DFT results

[r2SCAN+rVV10//rev-vdW-DF2] AlCl3 adsorbed on the Cl-precovered Al-terminated θ-CuAl2(001) surface (8.2 Cl atoms/nm²), slab area 1.46 × 10⁻¹⁴ cm² per cell (remark: the same calculation in rev-vdW-DF2 missed its lab check on clean surfaces; the surface itself rearranges; the layer rearranges into a higher form than its reference, and a lower one may exist; an adsorbed state may be short-lived): adsorbate binding energy (negative = attractive) = -0.42 eV, change in E_ads with respect to the pristine surface (positive = less strongly bound) = 1.38 eV